Calculated properties

When two-step (AB) thermal ALD of Ru on single-crystal Ru(0001), A = Ru(CO)5, B = HCHO (doses: 10 Pa for 2 s then 100 Pa for 10 s, with 5 s purges) is calculated with a mean-field microkinetic model on r2SCAN+rVV10//rev-vdW-DF2 (worse than guessing on published processes) (remark: this model missed its lab check; the model has no sink for the precursor's carbon, so any that stays limits growth; no growth of Ru, with solid C favoured; that may be false, as this functional puts deposition too far uphill), the net growth per cycle (GPC) of Ru at 100 °C is 0.064 atoms/nm².